{"formula": "Te1 Ti3", "sg": "#221", "case": "(111) face, 14.1 Å thick", "xc": "r2SCAN+SOC", "work function [eV]": 3.80}
{"formula": "La4Y2O9", "sg": "P1", "case": "N substituting for O (site 8 of 9), 1 in 18", "xc": "r2SCAN", "net spin moment of the cell [μB]": 1, "largest spin moment on one atom [μB]": 0.716}
{"formula": "Au3 Ba1 Ge1", "sg": "#107", "case": "(100) face, 4.7 Å thick", "xc": "PBEsol", "density of states within about 0.2 eV of the Fermi level [states/eV per atom]": 0.609}
{"formula": "Mg1 Pd6 Zn5", "sg": "#65", "case": "(010) face, 18.4 Å thick", "xc": "HSE06", "theoretical band gap [eV]": 0.00}